DFT results

Crystal & Symmetry & Case & Functional & Remark & Result \\
\hline
AlBAs$_{2}$(11$\bar{2}$0) slab & R3m & 3.7 Å film & HISS & - & ionization potential 6.14 eV \\
RuCo$_{2}$Cu & R3m & - & optB88-vdW & doubtful: it includes the strain energy of another functional's geometry & enthalpy of formation 0.18 eV per atom \\
BaFe$_{2}$P$_{2}$O$_{8}$ & R$\bar{3}$ & $\mathrm{Sn_{P}}$, 25% Sn & DFT (r2SCAN) & - & lattice parameter a 4.924 angstrom; unit cell dimension c 24.33 angstrom; avg. dopant–NN distance (4 neighbors) 1.948 angstrom; relative change in mean atomic volume 6.635 % \\
lautite (CuAsS) & Pnma & Mn substituting for Cu, 1 in 8 & hybrid DFT (HSE06) & doubtful: it includes the strain energy of another functional's geometry & energy of substitution -0.27 eV \\